First-principles data

We ran PET-OMat-S (machine-learned potential) on NbTaMo2 [Fm-3m, No. 225] and found that its bulk modulus B is 217 GPa.

When InScN2 [P3m1, No. 156] is calculated with SevenNet-0 (machine-learned potential), the bulk modulus B is 132 GPa.

When HfMoN2 [P-3m1, No. 164] is calculated with PET-OMat-S (machine-learned potential), the bulk modulus B is 274 GPa.

We ran MACE-MPA-0 (machine-learned potential) on BeCd2ZnSe4 [Pm, No. 6] and found that its bulk modulus B is 52 GPa.

We ran SevenNet-l3i5 (machine-learned potential) on Ba4Co2P3Cl3 [C2/m, No. 12] and found that its bulk modulus B is 32 GPa.

When Cr (Im-3m) is measured, the bulk modulus is 160.2 GPa. We ran r²SCAN on Cr [Im-3m] and found that its bulk modulus B is 287 GPa.

When Nb4CN3 [Pm-3m] (on the lattice of Hf4CN3) is calculated with PET-OMat-S (machine-learned potential), the bulk modulus B is 221 GPa.

As measured, LiBr (rocksalt, Fm-3m) has a bulk modulus of 23.8 GPa (293 K). We ran PBEsol on wurtzite LiBr and found that its bulk modulus B is 21 GPa.

We ran PBEsol on Zn4S2SeTe [Pmm2, No. 25] and found that its bulk modulus B is 67 GPa.

When TiTaCo6 [P4/mmm, No. 123] is calculated with PET-OMat-S (machine-learned potential), the bulk modulus B is 209 GPa.

When FeIr2NbO8 [Imm2] is calculated with MACE-MPA-0 (machine-learned potential), the bulk modulus B is 221 GPa.

When ZrHf3O8 [Cm, No. 8] is calculated with SevenNet-l3i5 (machine-learned potential), the bulk modulus B is 164 GPa.